[DFT (r2SCAN)] Se at the Σ9 symmetric tilt boundary with GB plane (114) and tilt axis [1-10] in bcc Mo, Mo-site substitution at the site of greatest compression, GB area per solute 0.84 nm² (remark: this method missed its lab check): segregation energy relative to a substitutional site in bulk Mo (negative = favorable segregation) = -1.84 eV